Computed values

V_O near the GeO₂/Ge(111) interface, 3.6 Å into the amorphous GeO2 from interface 1, at a site bonded to 2 Ge by r2SCAN meta-GGA (remark: one site in one model; one charge is only metastable; the same calculation in HSE06 missed its lab check) → ε(0/-1) − E_VBM, Ge 1.18 eV, ε(0/-2) − E_VBM, Ge 1.02 eV, ε(-1/-2) − E_VBM, Ge 0.87 eV
interstitial H near the interface of pseudomorphic Ge on Si(001), 7.3 Å into the Ge from interface 1, bonded to 2 Ge at charge +1, bonded to 1 Ge at charge -1 by HSE06 hybrid DFT (remark: one site in one model; this method missed its lab check) → ε(+1/-1) − E_VBM, Ge 0.00 eV, thermodynamic transition level (+1/-1), energy below the conduction band minimum of Ge 0.45 eV, ε(+1/-1) − E_VBM, Si 0.96 eV, thermodynamic transition level (+1/-1), energy below the conduction band minimum of Si 0.16 eV